Simulation summary

| compound | space group | case | theory | remark | net magnetic moment μ [Bohr magnetons per atom] |
|---|---|---|---|---|---|
| VYN2 (11-20) | #194 | 7.7 Å film | DFT-PBEsol | - | 0.1 |
| VPd2NiGe2 | P21/m | (001) surface, 7.2 Å film | DFT-PBEsol | - | 0.3 |
| Co4LaCaAs4 (101) | #123 | 14.8 Å film | vdW-DF2 | - | 0.1 |
| Cd2Re5MnGe4 | #65 | - | r²SCAN+rVV10 | not the ground state | 0.3 |
| MnYSiN (100) | #129 | 7.2 Å film | DFT-r2SCAN | - | 0.5 |
| AgCuB2F10 | #75 | - | optB86b-vdW | - | 0.1 |
| GdVO4 | I41/amd | (100) surface, 3.6 Å film | HSE12s | - | 1.2 |
| CoLaGeN (100) | #129 | 3.8 Å film | DFT-r2SCAN | - | 0.2 |